Simulation summary

compound  space group  case  functional  remark  quadrupole coupling eQVzz/h of ⁹¹Zr [MHz]
baddeleyite (zirconium dioxide)  -  C substitutional on O adjacent to a Cl substitutional on O, charge -2, spin 1/2, on the O site with 4 Zr at a mean 2.21 Å and the O site with 3 Zr at a mean 2.09 Å, about C1 symmetry, nucleus: Zr with 7 O at 2.02 to 2.31 Å, 3.27 Å from the atom with the most spin  PBEsol on HSE06 geometries  not checked against measurements  -19.3
ordered Hf0.5Zr0.5O2  Pc, monoclinic  W substitutional on Hf adjacent to an Y substitutional on Zr, polar orthorhombic phase, Hf and Zr in alternate (001) planes, charge -1, spin 1, about C1 symmetry, nucleus: Zr with 7 O at 2.04 to 2.25 Å, 3.44 Å from the atom with the most spin  PBEsol on HSE06 geometries  not checked against measurements  17.4